isolated slab with 5 metal-atom layers built from bulk P21/c ZrO2 in the (111) orientation, O adatoms bound as peroxide, 1 per 49 Å² on each surface; r2SCAN+rVV10 (remark: not checked against measurements); vertical distance from cation layer 1 to cation layer 2, counted from the surface and averaged over the upper and lower faces 2.832 Å; vertical distance from cation layer 2 to cation layer 3, counted from the surface and averaged over the upper and lower faces 2.850 Å